DFT results

Ca3Se2S [No. 6] | LDA | calculated band gap: 2.24 eV
MgGa2Te4 [Ama2] | HSE06 | calculated band gap: 0.98 eV